Relaxed structures from a DFT study of Si on Al's site next to interstitial H in Al2O3 (R-3c)

They can include metastable forms and reference structures, such as a clean host or a free molecule. Learned potentials proposed many of the starting structures, and made any amorphous part.

A periodic cell (Al75HO114Si, charge -1, net moment 1 μB), relaxed in HSE06:
191
Lattice="4.7596 10.9917 -4.3321 7.1393 -9.6178 -4.3321 -11.8989 -1.374 -4.3321" pbc="T T T"
Al -0.009 -0.005 -11.088
Al -0.017 -2.742 -10.585
Al -2.377 1.356 -10.585
Al 2.374 1.373 -10.595
O -3.115 -5.398 -9.754
O -0.904 -4.181 -9.831
O -3.098 -2.88 -9.793
O -0.717 -1.243 -9.793
O -3.325 0.001 -9.793
O 1.472 0.001 -9.754
O -0.687 1.308 -9.831
O 1.656 2.86 -9.751
O -0.924 4.132 -9.75
O 1.645 -2.862 -9.748
O 4.023 -1.263 -9.747
O 6.201 0.003 -9.742
O 4.023 1.265 -9.749
O -3.104 2.856 -9.748
O -3.114 5.377 -9.747
Al -4.757 -5.49 -8.902
Al 0.004 -5.493 -8.919
Al 2.373 -1.375 -8.902
Al 7.136 -1.376 -8.905
Al -4.755 2.743 -8.902
Al -0.005 2.749 -8.919
Al 4.756 2.749 -8.906
Al -2.395 6.86 -8.909
Al -2.38 -1.374 -8.765
Al -2.372 -4.133 -8.47
Al -4.773 -0.002 -8.47
Al 0.005 0.012 -8.47
Al -4.759 -8.242 -8.418
Al 2.375 -4.121 -8.422
Al 4.757 -0.001 -8.418
Al 9.519 0 -8.447
Al -2.378 4.117 -8.422
Al 2.374 4.092 -8.426
Al -4.759 8.245 -8.421
O -1.532 -2.741 -7.789
O -3.988 -1.425 -7.789
O -1.62 0.043 -7.789
O -3.826 -9.621 -7.598
O -1.658 -8.353 -7.583
O -6.416 -8.348 -7.596
O -4.034 -6.759 -7.579
O 0.727 -6.756 -7.582
O -6.218 -5.494 -7.582
O -1.456 -5.513 -7.596
O 3.304 -5.49 -7.577
O -4.023 -4.239 -7.576
O 0.737 -4.245 -7.581
O 5.488 -4.228 -7.583
O -6.425 -2.638 -7.581
O 3.107 -2.638 -7.582
O 7.865 -2.642 -7.598
O 0.923 -1.364 -7.576
O 5.678 -1.383 -7.596
O 10.446 -1.376 -7.612
O -6.426 -0.105 -7.596
O 3.11 -0.115 -7.579
O 7.864 -0.116 -7.612
O -4.04 1.481 -7.576
O 0.743 1.495 -7.596
O 5.485 1.497 -7.598
O 10.246 1.49 -7.612
O 3.303 2.741 -7.583
O -6.216 2.751 -7.579
O -1.452 2.761 -7.581
O 8.058 2.752 -7.598
O -4.029 4.01 -7.583
O 0.728 4.007 -7.582
O 5.486 4.012 -7.582
O -6.401 5.608 -7.596
O -1.657 5.606 -7.577
O 3.108 5.572 -7.574
O -3.842 6.866 -7.583
O -6.405 8.132 -7.598
O -1.674 8.129 -7.573
O -4.028 9.73 -7.582
O 0.919 6.845 -7.546
Al -4.716 -2.698 -6.795
Al -0.066 -2.736 -6.795
Al 9.52 -2.738 -6.756
Al -2.358 1.311 -6.795
Al 7.147 1.368 -6.756
Al -7.134 -6.876 -6.739
Al -2.383 -6.866 -6.742
Al 2.371 -6.856 -6.729
Al 4.762 -2.74 -6.739
H -2.38 -1.374 -6.664
Al -7.134 1.374 -6.742
Al 2.378 1.369 -6.742
Al -4.768 5.494 -6.739
Al -0.007 5.481 -6.729
Al 4.761 5.484 -6.728
Al -2.391 9.622 -6.728
Al -4.765 -5.477 -6.258
Al -0.006 -5.484 -6.271
Al 4.764 -5.491 -6.257
Al -7.126 -1.375 -6.271
Al 2.365 -1.389 -6.258
Al 7.153 -1.363 -6.253
Al -4.74 2.742 -6.258
Al -0.008 2.736 -6.271
Al 4.763 2.743 -6.263
Al -9.517 2.753 -6.263
Al -2.387 6.871 -6.257
Al 7.142 6.863 -6.257
Al 2.375 -9.611 -6.23
Al 2.376 6.862 -6.23
O 6.35 0.125 -5.499
O 4.034 -9.727 -5.429
O 1.643 -8.126 -5.407
O 6.422 -8.12 -5.41
O -0.922 -6.867 -5.418
O 3.837 -6.862 -5.417
O -3.113 -5.625 -5.409
O 1.647 -5.608 -5.414
O 6.414 -5.601 -5.415
O -5.512 -4.014 -5.407
O -0.743 -4.001 -5.418
O 4.039 -4.012 -5.415
O 1.472 -2.767 -5.407
O -8.06 -2.745 -5.414
O 6.218 -2.742 -5.416
O -10.239 -1.482 -5.407
O -5.473 -1.478 -5.418
O 4.022 -1.493 -5.418
O -7.866 0.109 -5.418
O 1.668 0.116 -5.409
O -10.435 1.379 -5.417
O -5.695 1.386 -5.409
O -0.923 1.356 -5.418
O 3.834 1.378 -5.419
O -7.871 2.631 -5.419
O 1.648 2.635 -5.418
O 6.402 2.648 -5.422
O -3.1 2.658 -5.407
O -5.478 4.229 -5.418
O -0.727 4.23 -5.414
O 4.032 4.225 -5.417
O -3.305 5.504 -5.415
O 1.456 5.486 -5.407
O 6.221 5.489 -5.415
O 4.036 6.742 -5.41
O -0.735 6.754 -5.417
O 1.647 8.357 -5.429
O 6.417 8.351 -5.417
O 3.838 9.613 -5.429
O -3.357 -2.85 -5.318
O -0.613 -1.483 -5.318
Si -2.38 -1.374 -5.299
O -3.17 0.211 -5.318
Al 4.759 -8.24 -4.573
Al 2.396 -4.13 -4.577
Al -9.516 0.002 -4.574
Al 4.761 -0.006 -4.587
Al -2.381 4.14 -4.577
Al 2.38 4.118 -4.574
Al 4.763 8.242 -4.573
Al -2.363 -4.2 -4.524
Al -4.836 0.025 -4.524
Al 0.059 0.053 -4.524
Al 2.378 -6.871 -4.089
Al -4.802 -2.793 -4.07
Al 0.06 -2.763 -4.07
Al 4.762 -2.745 -4.09
Al -7.162 1.394 -4.094
Al -2.397 1.433 -4.07
Al 2.408 1.383 -4.094
Al 0.001 5.494 -4.089
Al 4.761 5.494 -4.086
O 3.114 -5.387 -3.251
O 3.305 0 -3.25
O 3.114 2.864 -3.251
O 3.1 5.375 -3.266
O 0.936 -4.141 -3.241
O -1.605 -2.923 -3.211
O 3.113 -2.865 -3.245
O -4.108 -1.271 -3.211
O 0.752 -1.253 -3.214
O -6.248 0.018 -3.241
O -1.426 0.071 -3.211
O -4.051 1.277 -3.214
O 0.76 1.28 -3.241
O -1.642 2.88 -3.241
O 0.921 4.119 -3.25
Al -2.38 -1.374 -2.465
Al 2.396 -1.373 -2.396
Al 0.009 2.755 -2.395
Al 0.009 0.001 -1.898

A periodic cell (Al75HO114Si, charge -2), relaxed in HSE06:
191
Lattice="4.7596 10.9917 -4.3321 7.1393 -9.6178 -4.3321 -11.8989 -1.374 -4.3321" pbc="T T T"
Al 0.022 -0.01 -11.084
Al 0.012 -2.744 -10.577
Al -2.368 1.372 -10.597
Al 2.379 1.362 -10.577
O -3.112 -2.861 -9.751
O -3.291 0 -9.75
O -0.916 4.113 -9.754
O -3.1 -5.387 -9.748
O -0.934 -4.117 -9.734
O 1.655 -2.863 -9.721
O -0.732 -1.264 -9.736
O 4.033 -1.258 -9.721
O 1.454 -0.001 -9.721
O 6.219 0.008 -9.738
O -0.736 1.259 -9.738
O 4.032 1.267 -9.736
O -3.102 2.852 -9.747
O 1.662 2.868 -9.734
O -3.089 5.372 -9.741
O -5.52 6.802 -9.529
Al -4.74 -5.516 -8.905
Al 0.002 -5.495 -8.913
Al -2.375 -1.38 -8.911
Al 2.381 -1.374 -8.867
Al 7.139 -1.374 -8.913
Al 0.001 2.747 -8.913
Al 4.753 2.747 -8.911
Al -4.757 2.755 -8.916
Al -2.362 6.865 -8.859
Al -4.759 8.244 -8.626
Al -4.762 -8.249 -8.416
Al -2.382 -4.125 -8.425
Al 2.38 -4.123 -8.426
Al -4.728 0.015 -8.427
Al 0 0.001 -8.426
Al 4.761 0 -8.426
Al 9.522 0 -8.433
Al -2.38 4.124 -8.433
Al 2.379 4.126 -8.425
O -6.417 -8.357 -7.584
O -1.643 -8.338 -7.575
O -4.021 -6.757 -7.583
O 0.723 -6.763 -7.584
O -6.186 -5.519 -7.593
O -1.464 -5.5 -7.582
O 3.301 -5.504 -7.589
O -4.028 -4.231 -7.579
O 0.715 -4.248 -7.597
O 5.498 -4.237 -7.597
O -6.417 -2.644 -7.582
O -1.657 -2.642 -7.597
O 3.106 -2.641 -7.572
O 7.876 -2.64 -7.582
O -3.83 -1.38 -7.59
O 0.921 -1.369 -7.572
O 5.703 -1.38 -7.597
O 10.423 -1.376 -7.575
O -6.331 -0.079 -7.588
O -1.656 -0.106 -7.589
O 3.115 -0.113 -7.572
O 7.876 -0.115 -7.584
O -4.013 1.502 -7.591
O 0.724 1.506 -7.597
O 5.498 1.488 -7.589
O 10.256 1.486 -7.584
O -6.211 2.742 -7.584
O 8.068 2.725 -7.591
O -1.458 2.756 -7.584
O 3.301 2.757 -7.597
O -4.033 4.016 -7.584
O 0.729 4.019 -7.582
O 5.481 4.007 -7.59
O -1.639 5.592 -7.575
O 3.11 5.605 -7.579
O 0.919 6.861 -7.583
O -3.856 -9.554 -7.495
O -6.456 5.559 -7.495
O -3.809 6.868 -7.545
O -6.425 8.109 -7.545
O -1.585 8.117 -7.494
O -4.043 9.754 -7.545
Al 4.763 -2.752 -6.762
Al -0.004 -2.748 -6.762
Al 2.383 1.378 -6.763
Al -4.761 5.519 -6.752
Al -2.399 9.604 -6.752
Al -7.161 -6.868 -6.75
Al -2.379 -6.874 -6.735
Al 2.373 -6.871 -6.743
Al -4.775 -2.745 -6.73
Al 9.523 -2.746 -6.735
Al -7.129 1.353 -6.75
Al -2.376 1.381 -6.743
Al 7.145 1.368 -6.743
Al -0.002 5.498 -6.735
Al 4.771 5.508 -6.73
Al 2.374 -9.627 -6.265
Al -4.764 -5.5 -6.261
Al -0.007 -5.497 -6.268
Al 4.769 -5.511 -6.275
Al -2.396 -1.374 -6.275
Al 7.145 -1.381 -6.268
Al -9.512 2.746 -6.261
Al -4.763 2.758 -6.265
Al 0.004 2.755 -6.268
Al 4.769 2.763 -6.275
Al 2.38 6.876 -6.261
Al -7.191 -1.408 -6.223
Al 2.381 -1.374 -6.155
Al -2.388 6.877 -6.245
Al 7.137 6.931 -6.223
O 4.053 -4.034 -5.471
O 1.409 -2.845 -5.473
O -0.759 -1.492 -5.47
O 4.14 -1.48 -5.473
O 1.593 0.203 -5.473
O 3.848 1.404 -5.471
O 4.022 -9.73 -5.415
O 1.647 -8.141 -5.418
O 6.402 -8.123 -5.421
O -0.921 -6.866 -5.419
O 3.837 -6.886 -5.434
O -3.114 -5.613 -5.416
O 1.644 -5.632 -5.428
O 6.414 -5.613 -5.419
O -5.472 -4.021 -5.403
O -0.767 -4.029 -5.424
O 6.254 -2.772 -5.424
O -3.308 -2.747 -5.419
O -5.475 -1.482 -5.421
O -7.867 0.134 -5.409
O -3.121 0.121 -5.434
O 6.436 0.117 -5.428
O -10.439 1.393 -5.403
O -5.677 1.383 -5.415
O -0.938 1.393 -5.428
O -7.863 2.645 -5.422
O -3.113 2.645 -5.418
O 6.426 2.643 -5.434
O 1.654 2.679 -5.424
O -5.481 4.228 -5.406
O -0.725 4.231 -5.419
O 4.035 4.239 -5.419
O -3.297 5.493 -5.404
O 1.457 5.504 -5.416
O 6.214 5.483 -5.421
O -0.726 6.745 -5.402
O 4.014 6.75 -5.403
O 1.642 8.355 -5.422
O 3.818 9.607 -5.409
O -7.889 -2.686 -5.195
O -10.387 -1.368 -5.196
Al 4.765 -8.249 -4.584
Al 2.404 -4.178 -4.584
Al -2.406 -4.129 -4.573
Al -4.766 -0.002 -4.584
Al -0.059 0.007 -4.584
Al 4.797 0.049 -4.584
Al -2.376 4.128 -4.579
Al 2.388 4.149 -4.573
Al -9.523 0.017 -4.527
Al 4.748 8.231 -4.527
H 2.381 -1.374 -4.38
Al 2.378 -6.905 -4.095
Al -0.05 -2.784 -4.131
Al 4.816 -2.774 -4.131
Al -4.762 -2.742 -4.084
Al -7.14 1.372 -4.101
Al -2.407 1.393 -4.095
Al 2.375 1.436 -4.131
Al 0.005 5.495 -4.093
Al 4.767 5.496 -4.084
O 3.098 -5.469 -3.256
O 3.231 -3.094 -3.316
O -1.686 -2.874 -3.261
O -4.027 -1.255 -3.252
O 0.468 -1.251 -3.316
O -6.22 -0.006 -3.252
O -1.524 0.051 -3.256
O 3.444 0.224 -3.317
O -4.052 1.268 -3.259
O -1.648 2.868 -3.258
O 3.115 2.898 -3.261
O 3.104 5.392 -3.251
O 0.919 -4.112 -3.25
O 0.74 1.26 -3.25
O 0.92 4.123 -3.247
Si 2.38 -1.374 -2.935
Al -2.367 -1.355 -2.417
Al 0.006 2.732 -2.398
Al 0.056 -0.028 -1.89
